Simulation summary

* all-amorphous Al2O3-on-In3GaZn2O8 stack, O atom (bonded to 1 Zn at 1.95 Å and 2 In at 2.02 to 2.08 Å; 1.0 Å into the amorphous In3GaZn2O8 from the interface) in a stack: PBEsol ΔSCF on HSE06 geometries (remark: atoms' shifts narrowly missed their lab check; one small model of the interface) O 1s core-level shift with respect to the mean binding energy in the a-In3GaZn2O8 interior -0.36 eV, initial-state (IS) term of the O 1s core-level shift (CLS) with the mean line inside the amorphous In3GaZn2O8 taken as zero -0.44 eV, final-state (relaxation) component of the O 1s chemical shift referenced to the mean peak position inside the amorphous In3GaZn2O8 0.08 eV
* atomistic model 2 of the all-amorphous SiO2-on-InGaZnO4 stack, O atom (bonded to 2 Si at 1.59 to 1.62 Å with an angle of 133°; 4.9 Å from the defect's centre; 4.7 Å into the amorphous SiO2 from the interface) at an O vacancy (charge 0; 4.4 Å into the amorphous SiO2 from the interface) in a stack: HSE06 ΔSCF (remark: atoms' shifts narrowly missed their lab check; one small model of the interface) XPS binding-energy shift of O 1s from the same atom's defect-free value 0.03 eV
* amorphous In-Zn mixed oxide with a molar In-to-Zn ratio of 1:1, O atom (neighbours Zn at 1.97 Å (which has 4 O), Zn at 2.04 Å (4 O), In at 2.09 Å (5 O), In at 2.18 Å (6 O); 2.69 Å from the defect) at an O vacancy holding one H (charge +1; as H on metal; the missing O was bonded to 2 In and 1 Zn; nearest metals In at 2.0 Å, Zn at 2.1 Å, In at 2.2 Å, In at 3.1 Å and Zn at 3.7 Å): HSE06 ΔSCF on r²SCAN geometries (remark: not checked against measurements; a learned potential made the glass; without the cell's charged background, about 0.2 eV higher per unit of positive charge) O 1s binding energy relative to the average for oxygen in the defect-free film -0.16 eV
* Al2O3 on (001)-oriented Si, O atom (bonded to 4 Al at 1.79 to 2.14 Å; 3.9 Å into the amorphous Al2O3 from the interface) in a stack: r²SCAN ΔSCF on HSE06 geometries (remark: atoms' shifts narrowly missed their lab check; one small model of the interface) O 1s core-level shift with respect to the mean binding energy in the a-Al2O3 interior -0.30 eV
* amorphous mixed oxide of indium, gallium and zinc in the atomic proportions 2:1:1, O atom (of a hydroxyl; neighbours In at 2.24 Å (which has 6 O), In at 2.39 Å (5 O), In at 2.44 Å (6 O); H at 0.993 Å; 0.99 Å from the defect) at interstitial H (charge -1; as a hydroxyl; nearest metals In at 2.5 Å, In at 2.7 Å, Zn at 2.8 Å, Zn at 2.8 Å and In at 2.9 Å): r²SCAN ΔSCF (remark: a learned potential made the glass; the structure isn't a minimum in HSE06; metals trap two of the electrons, and in HSE06 such forms are almost never as stable as charge +1; includes a lasting rearrangement of the glass; without the cell's charged background, about 0.2 eV higher per unit of positive charge) O 1s binding energy relative to the average for oxygen in the defect-free film 1.20 eV
* pristine (10-10)-oriented slab of wurtzite-phase ZnO, O atom (in ClMoO2; bonded to Mo, and to Zn of the surface) of the adsorbed product of the step MoO2Cl2 → MoO2Cl* + Cl*, coverage 0.75 per nm²: r²SCAN ΔSCF on r²SCAN+rVV10 geometries (remark: not checked against measurements; the product may have lower forms; less sure, as electrons probably drifted into a level that the hole pulls down) E_B(O 1s) − E_B(O 1s, O bonded to Mo in MoO2Cl2 gas) -2.29 eV, screening contribution to the O 1s binding energy shift with respect to O bound to Mo in gaseous MoO2Cl2 -1.71 eV
* Ru(0001)-p(2×2)-O (θ = 1/4, hcp sites), O atom (bonded to C and Si, and to Ru of the surface; one of 2 alike) of intact adsorbed Si(OEt)4, coverage 0.99 per nm²: r²SCAN ΔSCF on r²SCAN+rVV10 geometries (remark: not checked against measurements) core-level O 1s binding-energy shift (relative to O bonded to C and Si in gaseous Si(OEt)4, after adding the adsorbate-free surface's work function) 0.09 eV, initial-state part of the O 1s shift (relative to O bonded to C and Si in gaseous Si(OEt)4, after adding the adsorbate-free surface's work function) 2.25 eV, final-state (screening) part of the O 1s shift (relative to O bonded to C and Si in gaseous Si(OEt)4, after adding the adsorbate-free surface's work function) -2.16 eV
* bixbyite In2O3 (Ia-3), Pd on In's site, charge +1, on the In site with 6 O at 2.18 Å, atom: O with 1 Pd at 2.03 Å and 3 In at 2.19 to 2.26 Å, 2.0 Å from the defect: PBEsol ΔSCF on r²SCAN geometries (remark: such values missed their lab check) O 1s core-electron binding energy shift (ΔCEBE) relative to the pristine lattice 0.59 eV
* amorphous mixed oxide of indium, gallium and zinc in the atomic proportions 2:1:2, O atom (of a hydroxyl; neighbours Ga at 1.88 Å (which has 4 O), Zn at 2.03 Å (4 O), Zn at 2.14 Å (6 O); H at 1.020 Å; 1.02 Å from the defect) at interstitial H (charge +1; as a hydroxyl; nearest metals Ga at 2.3 Å, Ga at 2.3 Å, Zn at 2.7 Å, In at 2.8 Å and Zn at 3.0 Å): r²SCAN ΔSCF (remark: a learned potential made the glass; without the cell's charged background, about 0.2 eV higher per unit of positive charge) O 1s binding energy relative to the average for oxygen in the defect-free film 1.49 eV
* a-InGaZnO4 cooled at a rate of 270 × 10¹² K/s, O atom (neighbours Ga at 1.87 Å (which has 5 O), In at 2.05 Å (5 O), In at 2.14 Å (6 O); 1.94 Å from the defect) at an O vacancy (charge +2; the missing O was bonded to 3 In; nearest metals In at 2.3 Å, In at 2.5 Å, In at 2.7 Å, In at 3.2 Å and Ga at 3.5 Å): HSE06 ΔSCF on r²SCAN geometries (remark: not checked against measurements; a learned potential made the glass; without the cell's charged background, about 0.2 eV higher per unit of positive charge) O 1s binding energy relative to the average for oxygen in the defect-free film -0.63 eV
* hydroxylated α-Al2O3 (0001) facet with bridge-bonded OH at a surface concentration of 15.3/nm², O atom (in C3H7AlO; bonded to C and Al) of the adsorbed product of the step O-H* + O-AlMe(OiPr)* → (O)2Al(OiPr)* + CH4 (earlier: AlMe2(OiPr) monomer binds at O-H and loses Me as CH4), coverage 0.73 per nm²: PBEsol ΔSCF on r²SCAN+rVV10 geometries (remark: not checked against measurements; the product may have lower forms) O 1s binding energy shift relative to O bonded to C and Al in gas-phase AlMe2(OiPr) -1.43 eV
* amorphous In-Ga-Zn oxide (In:Ga:Zn = 4:2:3), O atom (of a hydroxyl; neighbours Zn at 1.97 Å (which has 4 O), In at 2.11 Å (5 O); H at 0.967 Å; 0.97 Å from the defect) at interstitial H (charge +1; as a hydroxyl; nearest metals Zn at 2.5 Å, In at 2.6 Å, Ga at 2.6 Å, In at 3.3 Å and Ga at 3.4 Å): LAK ΔSCF on r²SCAN geometries (remark: a learned potential made the glass; includes a lasting rearrangement of the glass; without the cell's charged background, about 0.2 eV higher per unit of positive charge) O 1s binding energy relative to the average for oxygen in the defect-free film 1.42 eV
* SiO2 on the (110) surface of Si0.75Ge0.25 constrained in plane to the silicon lattice, O atom (bonded to 2 Si at 1.62 Å with an angle of 121°; 5.1 Å into the amorphous SiO2 from the interface) in a stack: r²SCAN ΔSCF on HSE06 geometries (remark: atoms' shifts narrowly missed their lab check; one small model of the interface) O 1s core-level shift with respect to the mean binding energy in the a-SiO2 interior -0.07 eV
* Al2O3/Al0.25Ga0.75N(0001) stack, O atom (bonded to 3 Al at 1.78 to 1.93 Å; 3.0 Å from the defect's centre; 5.3 Å into the amorphous Al2O3 from the interface at the Ga face (0001) of Al0.25Ga0.75N) at an O vacancy (charge +1; spin moment 1 μB; 4.8 Å into the amorphous Al2O3 from the interface at the Ga face (0001) of Al0.25Ga0.75N) in a stack: HSE06 ΔSCF (remark: atoms' shifts narrowly missed their lab check; one small model of the interface; the glass has partly ordered; the mean of any spin-split line; atoms move off their sites) O 1s binding energy shift relative to the average inside the defect-free amorphous Al2O3 0.62 eV
* amorphous mixed oxide of indium, gallium and zinc in the atomic proportions 1:3:6, O atom (of a hydroxyl; neighbours Zn at 1.95 Å (which has 4 O), Zn at 2.00 Å (4 O), Zn at 2.33 Å (5 O); H at 0.976 Å; 0.98 Å from the defect) at interstitial H (charge -1; as a hydroxyl; nearest metals Zn at 2.3 Å, Zn at 2.4 Å, Ga at 2.4 Å, Zn at 2.7 Å and Zn at 2.9 Å): r²SCAN ΔSCF (remark: a learned potential made the glass; metals trap two of the electrons, and in HSE06 such forms are almost never as stable as charge +1; without the cell's charged background, about 0.2 eV higher per unit of positive charge) O 1s binding energy relative to the average for oxygen in the defect-free film 1.47 eV
* amorphous SiO2 surface at a coverage of 4.1 Si-CH3 groups per nm², O atom (in a molecule with no bond to the surface; bonded to C; accepting an H bond from O) of intact adsorbed hexafluoroacetylacetone (enol), coverage 0.69 per nm²: HSE06 ΔSCF on r²SCAN+rVV10 geometries (remark: not checked against measurements; one small patch, and a learned potential made the glass; at best metastable, as a reacted form is lower) core-level O 1s binding-energy shift (relative to O bonded to C in gaseous Hhfac) -1.51 eV